{"formula": "C6H4N2O5", "sg": "P2_12_12_1, #19", "xc": "r2SCAN+rVV10", "mean Bader basin volume (C) [Å³]": 8.6, "mean Bader basin volume (H) [Å³]": 4.4, "mean Bader basin volume (O) [Å³]": 16.0, "mean Bader basin volume (N) [Å³]": 7.6}
{"formula": "MnAgAu6", "sg": "Amm2", "xc": "r2SCAN", "states at the Fermi level [per eV per atom]": 0.34}